{"compound": "Li2Mn2Te3", "space_group": "P-3m1", "method": "r2SCAN+rVV10", "formation energy [eV/atom]": -0.76}
{"compound": "MoO(OH)", "space_group": "Pmn2_1", "method": "r2SCAN+U", "volume [Å³/atom]": 9.5}
{"compound": "Ta3CoB4", "space_group": "C2/m", "method": "r2SCAN", "volume [Å³/atom]": 10.4}
{"compound": "YFe4Ga8", "space_group": "I4/mmm", "method": "r2SCAN", "density [g/cm³]": 7.51, "cohesive energy [eV/atom]": 3.74, "states at Fermi level [per eV per atom]": 0.403}
{"compound": "MgMnScO4", "space_group": "R3m", "method": "r2SCAN", "remark": "the magnetic order is undecided", "largest atomic moment [μB]": 3.09, "magnetisation [T]": 0.00}
{"compound": "BaFeTe3", "space_group": "P-1", "method": "r2SCAN", "formation energy [eV/atom]": -0.81}
{"compound": "Ti3TaFe4Sb4", "space_group": "P-43m", "method": "r2SCAN", "formation energy [eV/atom]": -0.29}
{"compound": "wurtzite-derived MnGeN2", "system": "(120) slab", "method": "r2SCAN", "surface energy [J/m2]": 1.74}
{"compound": "CuCrF8", "space_group": "I4/m", "method": "r2SCAN+U+rVV10", "shear modulus [GPa]": 14, "Young's modulus [GPa]": 35}
{"compound": "Ba5TbTe3", "space_group": "P4/nmm", "method": "r2SCAN", "volume [Å³/atom]": 49.0}
{"compound": "CuF2", "space_group": "Pbca", "method": "r2SCAN", "formation energy [eV/atom]": -1.82, "measured": "CuF2 (P21/c): formation enthalpy -542.7 kJ/mol (298 K)"}
{"compound": "AuIrO4", "space_group": "C2/m", "method": "r2SCAN", "remark": "the magnetic order is undecided", "largest atomic moment [μB]": 0.25, "magnetisation [T]": 0.05, "size of the spin polarisation at Fermi level [%]": 14, "lead of parallel spins over the best other order [meV per magnetic atom]": 1}
{"compound": "BaCuTiTe3", "space_group": "Cmcm", "method": "r2SCAN", "remark": "the magnetic order is undecided", "magnetic moment [μB/atom]": 0.17}
{"compound": "Be4As2S", "space_group": "P3m1", "system": "(11-20) slab", "method": "r2SCAN+rVV10", "surface energy [J/m2]": 0.69}
{"compound": "Mg3V2O5", "space_group": "C2/m", "method": "HSE06", "calculated band gap [eV]": 3.13}
{"compound": "Ge3Sb16Se30", "space_group": "P3m1", "system": "orbitals: Ge Sb Se", "method": "r2SCAN+rVV10", "share of Ge s at the bottom of a free layer's empty states [%]": 6, "share of Ge p at the bottom of a free layer's empty states [%]": 2, "share of Sb s at the bottom of a free layer's empty states [%]": 2, "share of Sb p at the bottom of a free layer's empty states [%]": 52, "share of Se s at the bottom of a free layer's empty states [%]": 14, "share of Se p at the bottom of a free layer's empty states [%]": 21}
{"compound": "RhZn3As3", "space_group": "P6_3/mmc", "method": "r2SCAN+rVV10", "volume [Å³/atom]": 17.1}
{"compound": "HfCrAs", "space_group": "P-62m", "method": "r2SCAN", "shear modulus [GPa]": 69, "Young's modulus [GPa]": 175}
{"compound": "La2BeGeSiB", "space_group": "P63mc", "method": "PBEsol", "volume [Å³/atom]": 18.5}
{"compound": "LiBiHg4S3", "space_group": "P-43m", "method": "r2SCAN+rVV10", "formation energy [eV/atom]": -0.09}
{"compound": "Mn3B", "space_group": "P42/n", "system": "double counting: fixed, bands: pbesol, kelvin: 600", "method": "PBEsol+DMFT at 600 K with a fixed double counting", "magnetic ions' share of the states at the poorer edge of the gap by DMFT, taken as 0 if there is no gap or a wide band sets it [%]": 0.00}
{"compound": "CsMn4AsS3", "space_group": "Cmcm", "system": "transition: Néel", "method": "r2SCAN linear response", "mean-field Néel temperature by linear response [K]": 1210, "Curie-Weiss temperature by linear response [K]": -2112, "magnon bandwidth by linear response [meV]": 134, "magnon speed by linear response [km/s]": 39.4}
{"compound": "CuCr2S3Br", "space_group": "R-3m", "method": "HSE06", "calculated least direct gap [eV]": 1.72}
{"compound": "Co6BeSi12", "space_group": "Cm", "method": "r2SCAN+DMFT at 600 K with a fixed double counting, paramagnetic", "paramagnet's gap by DMFT [eV]": 0.0, "mass enhancement by DMFT": 1.10, "electronic heat capacity coefficient γ by DMFT, per formula unit [mJ/(mol K²)]": 11.0, "largest instantaneous local moment along one axis by DMFT [μB]": 1.26, "paramagnet's largest lasting local moment along one axis by DMFT [μB]": 0.03}